Computed values

When the (010) surface plane of Rh2GeSb [Pmc21] (Ge termination above Rh) is calculated with r²SCAN, the vacuum work function is 4.42 eV.
We ran r²SCAN on the (100) surface plane of La2Ni2Zn3Al [Cm] (a half-occupied layer of La termination above La and ZnAl) and found that its vacuum work function is 2.47 eV.